In0.125Al0.375Ga0.5P/In0.0625Ga0.9375P on AlAs0.3125P0.6875(001) was studied in HSE06 with spin–orbit coupling, where its band offset CBM(In0.0625Ga0.9375P) − CBM(In0.125Al0.375Ga0.5P) equals 0.101 eV, its band offset VBM(In0.125Al0.375Ga0.5P) − VBM(In0.0625Ga0.9375P) equals -0.215 eV, its theoretical band gap of In0.125Al0.375Ga0.5P equals 2.148 eV and its theoretical band gap of In0.0625Ga0.9375P equals 2.035 eV.

InP/AlAs0.75Sb0.25 on InP(001) was studied in HSE06 with spin–orbit coupling, where its band offset CBM(AlAs0.75Sb0.25) − CBM(InP) equals 0.419 eV, its band offset VBM(InP) − VBM(AlAs0.75Sb0.25) equals -0.304 eV, its theoretical band gap of InP equals 1.384 eV and its theoretical band gap of AlAs0.75Sb0.25 equals 1.500 eV.